Simulation summary

r2SCAN meta-GGA predicts that Ba<sub>3</sub>Pd<sub>2</sub>ScO<sub>9</sub> (space group P-3m1, No. 164) has a mean Bader basin volume (Ba) of 21.0 Å³, a mean Bader basin volume (Pd) of 10.4 Å³, a mean Bader basin volume (Sc) of 8.2 Å³ and a mean Bader basin volume (O) of 12.1 Å³. Measurements on KHSi2O5 (phase not stated) find a density of 2.417 g/cm³ (orthorhombic). r2SCAN meta-GGA predicts that KHSi<sub>2</sub>O<sub>5</sub> (space group Pnma, No. 62) has an energy above hull of 0.0 meV/atom, a cohesive energy of 5.55 eV/atom and a density of 2.43 g/cm³. r2SCAN meta-GGA gives Ti<sub>3</sub>Ni<sub>2</sub>Si<sub>3</sub> (space group Cmcm, No. 63) a permittivity at 633 nm (ε1) of 2.8 and a permittivity at 633 nm (ε2) of 19. r²SCAN+rVV10 gives C<sub>8</sub>H<sub>12</sub>BrNO<sub>3</sub> (space group P1, No. 1) a formation energy of -0.2 eV per atom.